Compound, Case, Method, Remark, Result
"methylated amorphous SiO2 as a model for SiOCH, with 2.8 Si–CH3 nm⁻² and 1.4 OH nm⁻²", "reaction [CO2]H* + RuO4 → [CO2]ORuO2(OH)* at a full inhibitor layer of HCOOH (bound by HCOOH + OH* → CHO2* + H2O; 1.4 per nm²), lateral cell area: 1.45 nm²", r2SCAN+rVV10, one patch of a glass that a learned potential made; the slab may have a lower form, reacting H–O bond distance at the saddle point 1.25 angstrom; reacting C–O bond distance at the saddle point 2.11 angstrom; reacting C–H bond distance at the saddle point 1.31 angstrom
amorphous HfO2 with 6.7 OH per 100 Å² of surface, "reaction O-H* + HfCp(OMe)3 → O-Hf(C5H5)(OMe)2* + MeOH (HfCp(OMe)3 = (cyclopentadienyl)trimethoxohafnium) at a full inhibitor layer of bis(dimethylamino)dimethylsilane (bound by SiMe2(NMe2)2 + H* → SiC4H12N* + C2H7N; 1.7 per nm²), lateral cell area: 1.19 nm²", r2SCAN+rVV10, includes a rearrangement of the surface; one patch of a glass that a learned potential made, shorter of the two H-O distances involved in the reaction at the transition state 1.11 angstrom; longer of the two reacting H-O distances at the TS 1.32 angstrom; shorter of the two Hf-O distances involved in the reaction at the transition state 2.06 angstrom; longer of the two reacting Hf-O distances at the TS 2.25 angstrom